Calculated properties

* 180° ferroelectric domain wall parallel to (010) in the polar orthorhombic (Pca2_1) phase of HfO2, with the tetragonal pattern kept and the polar layers in register: DFT-r2SCAN (remark: not checked against measurements) areal energy density of the domain wall 387 mJ/m², energy barrier for collective wall migration by one step (O remains in its cation tetrahedron) 85.9 mJ/m², change in polarization across the wall, with oxygen staying in its cation tetrahedron 104.2 μC/cm2
* 180° ferroelectric domain wall parallel to (100) in the polar orthorhombic (Pca2_1) phase of ZrO2, keeping the tetragonal pattern, polar layers in register, biaxial ε = -3% transverse to the polar axis: DFT-r2SCAN (remark: not checked against measurements) areal energy density of the domain wall 251.2 mJ/m², energy barrier for collective wall migration by one step (O remains in its cation tetrahedron) 43.1 mJ/m², change in polarization across the wall, with oxygen staying in its cation tetrahedron 125.6 μC/cm2